Computed values

## double perovskite Sr2GdRuO6
DFT-r2SCAN results
bulk modulus: 146 GPa

## Ti3CO2 (space group Fddd, #70)
the RPA on the bulk modulus (on r2SCAN's orbitals) results
bulk modulus by the RPA: 239 GPa

## SrSi7P10 (space group P1, #1)
DFT-r2SCAN results
energy of formation: -0.34 eV per atom

## Zn2ZrO4 (space group P4322, #95)
DFT-r2SCAN results
shear modulus: 57 GPa
Young's modulus: 152 GPa